DFT results

r2SCAN+rVV10 predicts that the 8-formula-unit BaTiO₃ perovskite supercell with 1 Pb substituted for Ba (R3m, stress-free) (remark: not checked against measurements) has an ECN of Pb of 10.5, a maximum deviation of lead from its ideal crystallographic position of 0.28 Å, a ⟨Ti–X⟩ bond length of 1.950 Å, a min. Ti bond length of 1.867 Å, an ECN of Ti of 5.2 and a maximum deviation of titanium from its ideal crystallographic position of 0.22 Å.